First-principles data

amorphous Si3N4 with 4.3 NH2 and 4.3 NH per nm², carrying the product of N-H* + Mo(NMe2)4 → N-Mo(NMe2)3* + HNMe2, reaction Mo(NMe2)3* + H2 → MoH(NMe2)2* + HNMe2, 1.16 nm² cell, gas at 10 Pa / transition-state theory on optB88-vdW//r2SCAN+rVV10 (remark: not checked against measurements; a structure isn't fully relaxed; its edge-sharing tetrahedra may be unusually reactive; one patch of a glass that a learned potential made; the reference surface relaxed to a lower form; the slab has a lower form) / base-10 logarithm of the reverse rate coefficient in s⁻¹ at 250 °C: 10.0
bare Ru(0001) surface, reaction CHO2* + H2O → HCOOH + OH* at a full inhibitor layer of HCOOH (bound by HCOOH → CHO2* + ½ H2; 7.6 per nm²), 1.57 nm² cell, gas at 10 Pa / transition-state theory on rev-vdW-DF2//r2SCAN+rVV10 (remark: r2SCAN+rVV10 missed its lab check on layers' densities and losses; other bonds change too) / base-10 logarithm of the reverse rate coefficient in s⁻¹ at 250 °C: 3.2 / E$_a$ for desorption of the gaseous product (Arrhenius, 250 °C): 0.78 eV / log10 of the rate coefficient for desorption of the gaseous product in s⁻¹ at 250 °C: 12.1
bare W(110), reaction MoF6 → MoF5* + F* at a full inhibitor layer of 3-hexyne (bound by hexyne → C6H9* + ½ H2; 3.4 per nm²), 1.48 nm² cell, gas at 10 Pa / transition-state theory on rev-vdW-DF2//r2SCAN+rVV10 (remark: not checked against measurements; a product has no bond to the surface, and might desorb; each molecule is taken to wait as the bound ion; from a constrained structure, not a true saddle; its electronic state is in doubt; with estimated vibrations) / base-10 logarithm of the reverse rate coefficient in s⁻¹ at 400 °C: 8.0
bare Mo(110) surface, reaction MoO2(acac)2 → MoO(acac)2* + O* (MoO2(acac)2 = bis(acetylacetonato)dioxomolybdenum) at a full inhibitor layer of acetic acid (bound by AcOH → C2H3O* + O* + ½ H2; 3.9 per nm²), 1.54 nm² cell, gas at 10 Pa / transition-state theory on r2SCAN+rVV10 (remark: not checked against measurements; other bonds change too; with estimated vibrations) / base-10 logarithm of the reverse rate coefficient in s⁻¹ at 250 °C: 5.7
amorphous Al2O3 with 7.2 OH per nm², reaction O-H* + AsH3 → O-AsH2* + H2, 1.11 nm² cell, gas at 10 Pa / transition-state theory on r2SCAN+rVV10 (remark: this method missed its lab check on sticking probabilities; a lower path may exist; a product has no bond to the surface, and might desorb; includes a surface proton's move; one patch of a glass that a learned potential made; the slab has a lower form) / base-10 logarithm of the reverse rate coefficient in s⁻¹ at 250 °C: -0.1
clean TiN(100), reaction MoF6 → MoF6* (between the inhibitors) at a full inhibitor layer of butanal (bound by butanal → C4H7O* + ½ H2; 5.6 per nm²), 1.78 nm² cell, gas at 10 Pa / transition-state theory on optB88-vdW//r2SCAN+rVV10 (remark: not checked against measurements; from a constrained structure, not a true saddle; the top may be a constrained point on the way into the layer; with estimated vibrations) / base-10 logarithm of the reverse rate coefficient in s⁻¹ at 400 °C: -3.1 / log10 of the reaction probability per surface collision at 400 °C: -0.1
bare Cu(111) surface, reaction Hf(NMe2)4 → C8H23HfN4* + H* (by C-H scission; Hf(NMe2)4 = tetrakis(dimethylamido)hafnium) at a full inhibitor layer of 3-hexyne (bound by hexyne → C6H9* + ½ H2; 2.7 per nm²), 1.48 nm² cell, gas at 10 Pa / transition-state theory on rev-vdW-DF2//r2SCAN+rVV10 (remark: not checked against measurements; a product has no bond to the surface, and might desorb; an unconfirmed saddle; the inhibitors move aside, over an unknown barrier; with estimated vibrations) / base-10 logarithm of the reverse rate coefficient in s⁻¹ at 250 °C: 12.2
amorphous HfO2 with 6.7 OH per nm², reaction [C5H9O2]* + HfCp(NMe2)3 → NMe2* + [C5H9O2]Hf(C5H5)(NMe2)2* (HfCp(NMe2)3 = (cyclopentadienyl)tris(dimethylamido)hafnium) at a full inhibitor layer of pivalic acid (bound by tBuCOOH + OH* → C5H9O2* + H2O; 3.3 per nm²), less one molecule per cell,, 1.19 nm² cell, gas at 10 Pa / transition-state theory on rev-vdW-DF2//r2SCAN+rVV10 (remark: not checked against measurements; a product has no bond to the surface, and might desorb; an unconfirmed saddle; one patch of a glass that a learned potential made; with estimated vibrations) / base-10 logarithm of the reverse rate coefficient in s⁻¹ at 250 °C: -5.2
a-SiO$_2$ with an OH site density of 4.1 sites/nm², reaction [C11H19O2]* + RuO4 → [C11H19O2]O2RuO2* at a full inhibitor layer of 2,2,6,6-tetramethyl-3,5-heptanedione (enol) (bound by Hthd + OH* → C11H19O2* + H2O; 1.4 per nm²), less one molecule per cell,, 1.45 nm² cell, gas at 10 Pa / transition-state theory on optB88-vdW//r2SCAN+rVV10 (remark: not checked against measurements; an unconfirmed saddle; one patch of a glass that a learned potential made; other bonds change too; the slab has a lower form; with estimated vibrations) / base-10 logarithm of the reverse rate coefficient in s⁻¹ at 250 °C: 2.7